Compound & Symmetry & Functional & Remark & ω$_{max}$(Γ) [cm^-1] \\
\hline
rhombohedral InZr$_{2}$C & R3m, No. 160 & HSEsol & without LO-TO splitting & 602 \\